Computed values

Ca3GeN3 [R-3] / DFT-r2SCAN / total magnetic moment per atom: 0.00 μB/atom
K2LiBO3 [C2] / DFT-r2SCAN / total magnetic moment per atom: 0.00 μB/atom
Bi₃Cl₂FTe₃ [P31m] / r2SCAN+rVV10 / total magnetic moment per atom: 0.00 μB/atom
CLiNaO₃ [P6̄] / DFT-HSE06 / total magnetic moment per atom: 0.00 μB/atom
rubidium scandium vanadium fluoride (RbScVF₆) [Imma] / r2SCAN+rVV10 / total magnetic moment per atom: 0.00 μB/atom
rubidium lithium oxide (RbLi₃O₂) [C2/m] / DFT-r2SCAN / total magnetic moment per atom: 0.00 μB/atom
CaVO3 [Imma] / DFT-r2SCAN / total magnetic moment per atom: 0.20 μB/atom
nickel palladium fluoride (Ni₂PdF₆) [P4₂/mnm] / r2SCAN+U / total magnetic moment per atom: 0.00 μB/atom
rubidium molybdenum iodide (Rb₃Mo₂I₉) [R3m] / r2SCAN+rVV10 / total magnetic moment per atom: 0.43 μB/atom
CsF₆FeMgRb [I4̄m2] / DFT-r2SCAN / total magnetic moment per atom: 0.00 μB/atom
barium manganese iridium oxide (BaMnIrO₆) [P3̄1c] / r2SCAN+U / total magnetic moment per atom: 0.00 μB/atom
Ag₅Ni₂O₁₀Sb₂ [C2/m] / r2SCAN+U / total magnetic moment per atom: 0.00 μB/atom